Simulation summary

Crystal & System & Method & Remark & ETS relative to the separated reactants [eV] & Energy barrier with respect to the adsorbed state [eV] & ΔETS, inhibited minus uninhibited surface, each at its best site [eV] & Reaction energy from the separated reactants to the adsorbed products [eV] \\
\hline
W(110) (clean surface) & reaction Ru(EtCp)2 → C14H17Ru* + H* (by C-H scission; Ru(EtCp)2 = bis(ethylcyclopentadienyl)ruthenium) at a full inhibitor layer of ethanol (bound by EtOH → C2H5O* + ½ H2; 6.7 per nm²), less one molecule per cell,, slab cell with a surface area of 1.48 nm² & r²SCAN+rVV10 & not checked against measurements; the reference layer relaxed to a lower form & 0.93 & 1.54 & 4.95 & 0.13 \\